{"compound": "MgV4O10", "space_group": "Amm2", "system": "Cr substituting for V (8-fold site), 12.5% Cr", "method": "MS-B86bl", "density of states within about 0.4 eV of the Fermi level [states/eV per atom]": 0.168, "spin polarisation near the Fermi level [%]": 86.99, "net spin moment of the cell [μB]": 5, "largest spin moment on one atom [μB]": 1.176}